DFT results

- amorphous HfO2 on amorphous InGa3Zn2O8, Ga atom (bonded to 4 O at 1.82 to 1.86 Å; 6.5 Å into the amorphous InGa3Zn2O8 from the interface) in a stack: HSE06 ΔSCF (remark: atoms' shifts narrowly missed their lab check; one small model of the interface) ΔE_B(Ga 2p) referenced to the average line position inside the a-InGa3Zn2O8 layer 0.00 eV
- one Ti atom on free-standing single-layer h-BN with a tetravacancy (one N and its three neighbours) having 6 H-terminated rim atoms, one H each, landing site, 74 atoms in the sheet supercell: HSE06+rVV10 on r²SCAN+rVV10 geometries ε_HOMO relative to E_vac on the atom's side -3.52 eV, LUMO level, with the atom-side vacuum level as zero -1.91 eV
- Ruddlesden-Popper Ca4Hf3O10, stress-free, space group P21/c, the ideal Ruddlesden-Popper cell's axes a ≤ b: r²SCAN+rVV10 (remark: the Ruddlesden-Popper cell can't hold tilts that may lower it) a 3.997 angstrom, b-axis length 3.997 angstrom, c 27.809 angstrom, volume per formula unit 221.98 Å3
- pre-reaction complex of the gas-phase protolysis MoCl4 + HCOOH → Mo(HCOO)Cl3 + HCl, S = 1: ωB97X-D3(BJ) entropy relative to the separated reactants at 298 K and 1 bar -155.9 J/(mol K), Hirshfeld partial charge summed over the first reactant's atoms -0.14 e, fragment spin population of reactant 1 1.96